Calculated properties

Compound; Space group; Theory; Result
Ga6PAs5; P3m1; PET-OMAD-S+D3(BJ) (machine-learned potential); lowest zone-center optical phonon frequency (negative if imaginary) 36.14 1/cm
Fe9PtSn2; Cmmm; MACE-MPA-0 (machine-learned potential); average volume per atom 13.7 Å^3/atom